r²SCAN gives Zr3PdPt2Zn3 (P-62m, No. 189) (remark: metallic, and in good metals electrons carry most of the heat) a Pugh ratio (K/G) of 3.23, a longitudinal speed of sound of 4.57 km s⁻¹, a shear wave velocity of 2.14 km s⁻¹, an average acoustic velocity of 2.41 km s⁻¹, a Debye temperature of 277 K and a κ_min of 0.74 W/m·K.
r²SCAN predicts that Y3Mg3RhIrCu (P-6, No. 174) has a density of states at the Fermi energy of 0.63 per eV per atom.